crystal; symmetry; theory; remark; energy of formation [eV/atom]; experiment
rhombohedral CuPd2Sn4; R-3m, no. 166; WC; -; -0.30; -
MoWZr2S8; P3m1; r2SCAN+D3(BJ); -; -1.25; -
tetragonal tristrontium aluminate (Sr3Al2O6); I4/mmm, no. 139; MS0; doubtful: it includes the strain energy of another functional's geometry; -3.10; Sr3Al2O6 (Pa-3): formation enthalpy = -3544.7 kJ/mol (298 K)
triclinic STa6; P-1, no. 2; DFT (PBEsol); -; -0.32; -
MgTaVO6; Cm; r2SCAN meta-GGA; -; -2.87; -
tetragonal Cu2HgSc3; P4/mmm, no. 123; HSE06 hybrid DFT; -; -0.38; -
Ba3W2O9; R-3m; vdW-DF-cx; -; -3.08; -
rhombohedral AlH12NSi3; R3m, no. 160; HSE06 hybrid DFT; doubtful: it includes the strain energy of another functional's geometry; -0.08; -
monoclinic Co3Ga2Nb4Ni3; Pm, no. 6; rMS-RPBEl; doubtful: it includes the strain energy of another functional's geometry; -0.31; -
orthorhombic AgNiRhTi3; Amm2, no. 38; RPA@r2SCAN; -; -0.27; -
trigonal C2N3Ta2W3; P3m1, no. 156; DFT-LDA; doubtful: it includes the strain energy of another functional's geometry; -0.76; -
tetragonal Pt4Sb4Zr3; I-42m, no. 121; DFT-LDA; -; -0.83; -
rhombohedral CGaMo2; R3m, no. 160; r2SCAN meta-GGA; -; -0.15; -
rhombohedral Hf5Se3Zr; R3, no. 146; DFT-LDA; -; -0.82; -
rhombohedral Pb4Se5Sn; R-3m, no. 166; optB88-vdW; doubtful: it includes the strain energy of another functional's geometry; -0.65; -
hexagonal AgBiC2Zr4; P-6m2, no. 187; MACE-MPA-0 (machine-learned potential); -; -0.60; -